Simulation summary

DFT-r2SCAN gives the (100) surface plane of NiAgCu2 (#119) (5.5 Å slab) a vacuum work function of 4.6 eV.

DFT-PBEsol predicts that In substituting for Hg (next to 3 Sb) in K2Hg2BiSb (P-6m2) (1 in 8) has a ΔE_sub of 0.6 eV.

DFT (LDA) gives a two-dimensional crystal of Sr2CuO2I2 (#139) (layer count 2) a vacuum work function of 6.3 eV.

DFT-PBE gives Sn_Bi (site 1 of 3) in a sheet of Bi3SbSe3Te3 (substituted fraction x = 1/6) (remark: doubtful: the moment doesn't fit the electron count, so bands are partly filled on this k-mesh) a M_tot per cell of 0.777 μ_B and a maximum spin magnetic moment on a single atom of 0.140 μ_B.

HSE03 predicts that a two-dimensional crystal of ordered In0.125Ga0.875Se0.625S0.375 (remark: doubtful: it includes the strain energy of another functional's geometry) has an E_mix (reference: In8Se5S3 and Ga8Se5S3 sheets of the same type) of 10.92 meV atom⁻¹.

DFT-PBEsol predicts that Zn_Ir in iridium monosilicide (#198) (substituted fraction x = 1/16) has a lattice parameter a of 4.742 Å, a ⟨dNN⟩ (dopant site, 13-fold coordination) of 2.736 Å and a relative change in mean atomic volume of 0.845 %.

r²SCAN+D3(BJ) predicts that Br_S (next to 3 W) in ordered W0.5Mo0.5SSe (#160) (substituted fraction x = 1/8) has a lattice parameter a of 3.243 Å, a c-axis length of 38.24 Å, a ⟨dNN⟩ (dopant site, 3-fold coordination) of 2.635 Å and a relative change in mean atomic volume of 0.944 %.

DFT-PBE predicts that the (100) surface plane of CaMgH4 (#11) (11.5 Å slab) has an E_surf of 0.7 J/m².

DFT-PBEsol gives V_Ga⁰ in zinc-blende gallium arsenide (#216) (32-site supercell) (remark: doubtful: the moment doesn't fit the electron count, so bands are partly filled on this k-mesh) a calculated largest Eg near the Fermi energy of 0.290 eV and a calculated E_gap (HOMO-LUMO) of 0.000 eV. Measurements on undoped GaAs (cubic, F-43m) find a band gap of 1.42 eV (direct).

DFT-PBE predicts that the (11-20) surface plane of wurtzite aluminum nitride (4.7 Å slab) has an E_surf of 2.3 J/m².

DFT-r2SCAN predicts that GaAl2SbAs2 (F222) has a CBM effective mass of 0.09 m_0.

PBEsol+D3(BJ) predicts that the (11-20) surface plane of InAl2P3 (#156) (4.0 Å slab) has a CBM depth below vacuum of 3.6 eV.